According to r2SCAN, monoclinic Cd6S2TeSe3 (No. 8) has an electron effective mass m* of 0.11 mₑ.